Calculated properties

| Crystal | Space group | Case | Method | Remark | Result |
|---|---|---|---|---|---|
| Hf3TiN4 | Cmmm, orthorhombic | neutral vacancy on the N sublattice (V_{N}) (next to 4 Hf and 2 Ti), cell size N_atoms = 32 | DFT (PBEsol) | - | density of states within about 0.4 eV of the Fermi level 0.359 states/eV per atom |
| MgZn2SSe2 | Cm, monoclinic | - | evGW0@r2SCAN | - | calculated widest gap near the Fermi level 3.411 eV; calculated gap between filled and empty levels 3.411 eV |
| CdZn5S4Te2 | P3m1, trigonal | Te-site Bi (Bi_{Te}) (site 1 of 2), 1 out of 8 | r2SCAN meta-GGA | doubtful: the moment doesn't fit the electron count, so bands are partly filled on this k-mesh | net spin moment of the cell 0.556 μB; largest spin moment on one atom 0.130 μB |
| La2PdRh | Pm | - | DFT-LDA | - | density of states within about 0.4 eV of the Fermi level 0.609 states/eV per atom |
| (100)-oriented TiRh2Al surface | I4/mmm, tetragonal | slab thickness = 6.2 Å | r2SCAN meta-GGA | - | calculated band gap 0.00 eV |
| Hf2Ru6C | Fm-3m | neutral Ru-on-Hf antisite, 36-atom cell | DFT (PBEsol) | - | density of states within about 0.4 eV of the Fermi level 0.878 states/eV per atom |
| La2NiTiO6 | R-3, rhombohedral | neutral interstitial Li atom (Li_{i}), cell size N_atoms = 30 | HSE06 hybrid DFT | not the ground state | calculated widest gap near the Fermi level 3.403 eV; calculated gap between filled and empty levels 0.124 eV; net spin moment of the cell 5 μB; largest spin moment on one atom 1.715 μB |
| (110)-oriented Pd2Au8Ag surface | C2/m, monoclinic | slab thickness = 7.8 Å | SG4 | - | calculated band gap 0.00 eV |
| orthorhombic RuB2 | - | B-site Al (Al_{B}), 1 out of 16 | r2SCAN meta-GGA | - | substitution energy 1.87 eV |
| Zr2Ti6Si7Ge | Cm, monoclinic | - | r2SCAN meta-GGA | - | lattice constant a 10.19 Å; lattice constant b 7.373 Å; lattice constant c 8.347 Å |
| PdAuSb2 | P-3m1 | (10-10) surface, 3.7 Å film | DFT (PBEsol) | - | density of states within about 0.2 eV of the Fermi level 0.232 states/eV per atom |
| Cs2RbCr3Se6 | Cm | - | DFT (PBEsol) | - | bulk modulus 48 GPa |